First-principles data

Compound  System  Functional  Result
transition structure of aqueous-phase Sn-O bond cleavage in Sn(OH)F$_2$-OSn(OH)$_3$, a cluster representing SnO$_2$, by OH⁻  3 further explicit waters, etchant at 1 mol/L, hydrolysis; at this point: Sn-O breaks  ωB97M-V/SMD//B3LYP-D4  Wiberg bond order (WBO) of the tin–oxygen bond to the leaving group 0.05; intrinsic atomic orbital (IAO) charge on the Sn center 2.03 e; net atomic charge of the leaving O from IAO population analysis -0.91 e
first transition state in the aqueous cleavage of the Sn-O bond of Sn(CH3)(OH)2-OSn(OH)2CH3 (a cluster model of a tin-oxo resist) by HO2⁻ (keeping its O-O bond)  3 further explicit waters, etchant at 1 mol/L, a path on which the metal first binds the new group; at this point: Sn-O forms and 2 H transfers  ωB97M-V/SMD//B3LYP-D4  Wiberg bond order (WBO) of the tin–oxygen bond to the leaving group 0.41; intrinsic atomic orbital (IAO) charge on the Sn center 1.81 e; net atomic charge of the leaving O from IAO population analysis -0.88 e; Wiberg bond order (WBO) of the forming tin–oxygen bond 0.24